Computed values

At the DFT-r2SCAN level, Ir₂CuSi [Fm3̄m, cubic] shows a mean atoms-in-molecules (AIM) charge on Ir of -0.82 e, a mean atoms-in-molecules (AIM) charge on Cu of 0.37 e and a mean atoms-in-molecules (AIM) charge on Si of 1.27 e.
According to r²SCAN+U+rVV10, Cs4KMn3Br12 [Im-3m] has a mean atoms-in-molecules (AIM) charge on Cs of 0.86 e, a mean atoms-in-molecules (AIM) charge on K of 0.81 e, a mean atoms-in-molecules (AIM) charge on Mn of 1.39 e and a mean atoms-in-molecules (AIM) charge on Br of -0.70 e.
At the DFT-r2SCAN level, Y3Ga5SiO14 [P3] shows a mean atoms-in-molecules (AIM) charge on Y of 2.30 e, a mean atoms-in-molecules (AIM) charge on Ga of 1.96 e, a mean atoms-in-molecules (AIM) charge on Si of 3.30 e and a mean atoms-in-molecules (AIM) charge on O of -1.43 e.
According to DFT-r2SCAN, Ba₂Sc₂O₅ [Pbam, orthorhombic] has a mean atoms-in-molecules (AIM) charge on Ba of 1.53 e, a mean atoms-in-molecules (AIM) charge on Sc of 2.01 e and a mean atoms-in-molecules (AIM) charge on O of -1.42 e.
At the r²SCAN+U level, BaNpMoO₆ [C2, monoclinic] shows a mean atoms-in-molecules (AIM) charge on Ba of 1.70 e, a mean atoms-in-molecules (AIM) charge on Np of 2.76 e, a mean atoms-in-molecules (AIM) charge on Mo of 2.37 e and a mean atoms-in-molecules (AIM) charge on O of -1.14 e.
At the DFT-r2SCAN level, LaNi4Cu [Cmmm] shows a mean atoms-in-molecules (AIM) charge on La of 1.44 e, a mean atoms-in-molecules (AIM) charge on Ni of -0.31 e and a mean atoms-in-molecules (AIM) charge on Cu of -0.22 e.
According to r²SCAN+rVV10, CuScTe₂ [C2/m, monoclinic] has a mean atoms-in-molecules (AIM) charge on Cu of 0.21 e, a mean atoms-in-molecules (AIM) charge on Sc of 1.66 e and a mean atoms-in-molecules (AIM) charge on Te of -0.93 e.
At the r²SCAN+rVV10 level, C₆H₁₂N₂O₄ [P2₁, monoclinic] shows a mean atoms-in-molecules (AIM) charge on C of 0.76 e, a mean atoms-in-molecules (AIM) charge on H of 0.25 e, a mean atoms-in-molecules (AIM) charge on O of -1.26 e and a mean atoms-in-molecules (AIM) charge on N of -1.26 e.
At the DFT-r2SCAN level, Rb₂BaSnO₄ [I4̄, tetragonal] shows a mean atoms-in-molecules (AIM) charge on Rb of 0.84 e, a mean atoms-in-molecules (AIM) charge on Ba of 1.54 e, a mean atoms-in-molecules (AIM) charge on Sn of 2.28 e and a mean atoms-in-molecules (AIM) charge on O of -1.38 e.
According to DFT-r2SCAN, Mg₂Ag₅Au₅ [C2/m, monoclinic] has a mean atoms-in-molecules (AIM) charge on Mg of 1.60 e, a mean atoms-in-molecules (AIM) charge on Ag of -0.01 e and a mean atoms-in-molecules (AIM) charge on Au of -0.63 e.
According to DFT-r2SCAN, breathing pyrochlore LiInCr₄S₈ has a mean atoms-in-molecules (AIM) charge on Li of 0.88 e, a mean atoms-in-molecules (AIM) charge on In of 1.37 e, a mean atoms-in-molecules (AIM) charge on Cr of 1.42 e and a mean atoms-in-molecules (AIM) charge on S of -0.99 e.
According to DFT-r2SCAN, BaNi₄Ga₂ [P4₂/mnm, tetragonal] has a mean atoms-in-molecules (AIM) charge on Ba of 1.07 e, a mean atoms-in-molecules (AIM) charge on Ni of -0.26 e and a mean atoms-in-molecules (AIM) charge on Ga of -0.02 e.